Calculated properties

wurtzite aluminum nitride [P6$_{3}$mc], aluminum-site carbon, total magnetic moment 1 μB for q = 0 and 0 μB for q = -1
functional: DFT-r2SCAN
remark: such values missed their lab check
free-to-bound emission linewidth at 0 K (hole capture in charge state -1): 0.80 eV

zinc-blende GaAs [F-43m], interstitial Au, net spin 1 μB at charge 0 and 0 μB at charge -1, in a metastable form at charge -1
functional: DD-r2SCAN
remark: one charge is never the lowest (negative U); such values missed their lab check
free-to-bound emission linewidth at 0 K (hole capture in charge state -1): 0.13 eV

rutile titanium dioxide, titanium-site platinum, total magnetic moment 2 μB for q = +2 and 1 μB for q = +1
functional: DFT-HSE06
remark: the spin is unsure; depends on the cell's size; such values missed their lab check
PL band width W(0 K) for electron capture by the +2 state: 0.50 eV

3C-gallium phosphide, gallium-site silver, total magnetic moment 1 μB for q = -1 and 0 μB for q = -2
functional: DFT-r2SCAN
remark: such values missed their lab check
PL band width W(0 K) for electron capture by the -1 state: 0.12 eV
free-to-bound emission linewidth at 0 K (hole capture in charge state -2): 0.11 eV

rhombohedral lanthanum aluminate [R$\bar{3}$c], aluminum-site vanadium, total magnetic moment 0 μB for q = +2 and 1 μB for q = +1
functional: DD-r2SCAN
remark: such values missed their lab check
PL band width W(0 K) for electron capture by the +2 state: 0.55 eV
free-to-bound emission linewidth at 0 K (hole capture in charge state +1): 0.54 eV

m-zirconia, oxygen-site arsenic, O site with 3 Zr ligands, mean bond length 2.09 Å, net spin moment 1 μB when the charge is 0 and 0 μB when it is -1
functional: DFT-r2SCAN
remark: it has rearranged away from the named sites; one charge is never the lowest (negative U); such values missed their lab check
PL band width W(0 K) for electron capture by the 0 state: 0.48 eV

diamond cubic silicon [Fd$\bar{3}$m], complex of a substitutional germanium impurity and interstitial copper, total magnetic moment 0 μB for q = +1 and 1 μB for q = 0
functional: DD-r2SCAN
remark: such values missed their lab check
PL band width W(0 K) for electron capture by the +1 state: 0.04 eV
free-to-bound emission linewidth at 0 K (hole capture in charge state 0): 0.04 eV

wurtzite gallium nitride, complex of gallium-site iron and a nitrogen-site vacancy, total magnetic moment 4 μB for q = +2 and 5 μB for q = +1
functional: DFT-HSE06
remark: such values missed their lab check
PL band width W(0 K) for electron capture by the +2 state: 0.39 eV